- monoclinic Cu6Ni [C2/m, no. 12], uniaxially strained by +1.5% along [010]: DFT (r2SCAN) density of states within about 0.2 eV of the Fermi energy 0.408 states/eV per atom, total energy per atom referenced to zero strain 1.026 meV/atom, uniaxial stress (tension positive) 1.857 GPa